DFT results

With PBE+D3, we obtain for the (001) surface of Na3PS4 [I-43m] (6.9 Å film) an electron affinity (EA) of 3.45 eV.
Calculations on a (11-20) slab of gallium aluminum nitride (Ga2AlN3) [P3m1] (film 6.3 angstroms in thickness) with PBEsol yield an electron affinity (EA) of 3.94 eV.
With PBEsol, we obtain for ordered NiGe0.5Si0.5 [Pmc2_1] a ΔHf of -0.45 eV atom⁻¹.
With MACE-MPA-0+D3(BJ) (machine-learned potential), we obtain for Cd3ZnTe2Se2 [Cmm2] a ΔHf of -0.46 eV atom⁻¹.
With MS2, we obtain for alpha-germanium monotelluride(11-20) (film 12.7 angstroms in thickness) (remark: doubtful: it includes the strain energy of another functional's geometry) a surface energy per unit area of 0.36 J m-2.
With r2SCAN, we obtain for Sc2GaN3 [Cmc21] a largest normal-mode wavenumber at the simulation cell's Brillouin-zone center of 678.0 cm^-1.
Calculations on SnPtS2Se2 [Pm] with PBE (remark: doubtful: the gap is so narrow that the bands may be inverted) yield a CBM effective mass of 0.66 m0.
With r2SCAN, we obtain for a neutral Si vacancy (next to 4 Ge) in GeSiCSn [Pm] (24-atom cell) an average displacement of first-nearest-neighbor atoms away from the defect site of -0.498 angstrom and a maximum atomic displacement in the host lattice of 1.624 angstrom.
With PBE, we obtain for a C atom occupying a N lattice site (site 1 of 6) in indium gallium nitride (InGa5N6) [P3m1] (sublattice concentration 1/18) a lattice parameter along the a axis of 3.275 angstrom, a unit-cell parameter c of 16.15 angstrom, an average distance from the impurity site to the 4 nearest atoms of 1.986 angstrom and a lattice volume change on a per-atom basis of 0.525 %.
Calculations on BAlSb2 [R3m] with PBE+D4 (remark: doubtful) yield an electronic DOS in a window of about ±0.2 eV centered on the Fermi energy of 0.047 states/eV per atom.
As measured, Au (Fm-3m) has a mean surface energy of 1.41 J/m² (at melting point, in vacuum, zero creep). With EAM (force field), we obtain for hcp gold(0001) [P6_3/mmc] (film 21.9 angstroms in thickness) a surface energy per unit area of 0.78 J m-2.
Calculations on a (11-20) slab of titanium tungsten tantalum carbide (TiWTaC3) [P3m1] (film 6.2 angstroms in thickness) with PBEsol yield an electronic DOS in a window of about ±0.2 eV centered on the Fermi energy of 0.434 states/eV per atom.
Calculations on TaNbAsP [Imm2] with PET-OMat-S (machine-learned potential) yield an average volume per atom of 16.9 Å3/atom.
Calculations on In2Ga4P3As3 [P1] with HSE06@PBE yield a calculated energy gap of 1.43 eV.
Calculations on WReSe4 [Cm] with PBE+D3(BJ) yield an average volume per atom of 19.7 Å3/atom.
Calculations on CdSnPSb [R3m] with PBE+D3 yield a calculated energy gap of 0.00 eV.
With PBEsol, we obtain for ZrN [P63/mmc] a lattice parameter along the a axis of 3.163 angstrom and a unit-cell parameter c of 5.437 angstrom.
With revTPSS, we obtain for a neutral vacant Zn site (site 2 of 2) in magnesium zinc oxide (MgZn2O3) [R3] (calculated in a cell of 24 atoms) a total spin moment per cell of 1.92 Bohr magnetons and a largest single-site spin moment (m_max) of 0.324 Bohr magnetons.
With LDA, we obtain for the (100) surface of MgZnF4 [Cmmm] (6.5 Å film) an ionization potential (IP) of 9.51 eV.
Calculations on NbTiCN [I-4m2] with PBE (remark: doubtful: it includes the strain energy of another functional's geometry) yield a ΔHf of -1.21 eV atom⁻¹.
Calculations on chalcopyrite magnesium germanium arsenide(110) (film 6.3 angstroms in thickness) with HSE06 yield an ionization potential (IP) of 5.55 eV.
With r2SCAN, we obtain for a Sn atom occupying an Al lattice site (next to 4 Ag, 1 Cu and 1 Ni) in intermetallic NiAg2Cu2Al5 [Cm] (sublattice concentration 1/15) an electronic DOS in a window of about ±0.4 eV centered on the Fermi energy of 0.236 states/eV per atom.
With rev-vdW-DF2, we obtain for the (100) surface of HfO2 [P42/nmc] (3.6 Å film) (remark: doubtful: it includes the strain energy of another functional's geometry) a surface energy per unit area of 1.20 J m-2.
Calculations on theta-Al2Cu(101) (film 9.4 angstroms in thickness) with PBE+D4 yield an electronic DOS in a window of about ±0.2 eV centered on the Fermi energy of 0.380 states/eV per atom.
With LDA, we obtain for IrSbS [Pmn2_1] a hole effective mass (harmonic mean over directions) of 0.431 m0.
Calculations on a (010)-cut slab of cadmium orthostannate (Cd2SnO4) (thickness: approx. 10 Å) with SCAN yield an electron affinity (EA) of 5.10 eV.
With PBE, we obtain for potassium silver oxide (KAgO2) [P2_1/c] a ΔHf of -0.71 eV atom⁻¹.
Calculations on an Au atom occupying a Cu lattice site (8-fold site) in CaCu5-type LaCu5 (3.33% Au doping) with PBEsol yield an electronic DOS in a window of about ±0.4 eV centered on the Fermi energy of 0.595 states/eV per atom.
Calculations on an In atom occupying a Si lattice site (site 4 of 4) in GeSi2N4 [Pm] (sublattice concentration 1/8) with PBE yield a lattice parameter along the a axis of 7.990 angstrom, a length of lattice vector b of 3.034 angstrom, a unit-cell parameter c of 7.879 angstrom, an average distance from the impurity site to the 4 nearest atoms of 2.051 angstrom and a lattice volume change on a per-atom basis of 5.018 %.
Calculations on ordered InP0.5Sb0.5(11-20) [R3m] (film 4.4 angstroms in thickness) with PBE yield a surface energy per unit area of 0.30 J m-2.
With PBEsol, we obtain for intermetallic Cu2Al3(10-11) [P-3m1] (film 8.8 angstroms in thickness) an electronic DOS in a window of about ±0.2 eV centered on the Fermi energy of 0.384 states/eV per atom.
Calculations on a two-dimensional (2D) nanosheet of 1T-titanium diselenide [P-3m1] (1-layer) with optB86b-vdW yield an electronic DOS in a window of about ±0.2 eV centered on the Fermi energy of 0.306 states/eV per atom.